an O vacancy with added N near the interface of amorphous SiO2 on amorphous InGaZnO4, 3.1 Å into the amorphous InGaZnO4 from interface 2 | HSE06 (remark: one site in one model) | net spin moment (charge state -1) 0.00 μB | length of the N atom's shortest bond, to Ga (charge state -1) 1.913 Å | intrinsic atomic orbital (IAO) charge of the N atom (charge state -1) -1.17 e
an O vacancy with 2 N in place of 2 O beside it near the interface of orthorhombic HfO2(100) on amorphous SiO2, 0.3 Å into the orthorhombic HfO2 from interface 1 | HSE06 (remark: one site in one model; the defect moves or rebonds away from this site) | net spin moment (charge state -1) 1 μB | largest Hirshfeld spin of one atom, on Si (charge state -1) 0.31 μB
3H-decorated Si vacancy near the Si2N2O/Si(001) interface, d_int = 3.5 Å (in Si, from interface #1) | HSE06 (remark: one site in one model) | net spin moment (charge state -1) 0.00 μB
V_Ge near the pseudomorphic Ge/Si(001) interface, 5.1 Å on the Ge side of interface 1, site bonded to 4 Ge atoms | HSE06 (remark: one site in one model) | net spin moment (charge state -2) 0.00 μB | shortest distance across the vacancy, Ge-Ge (charge state -2) 2.75 Å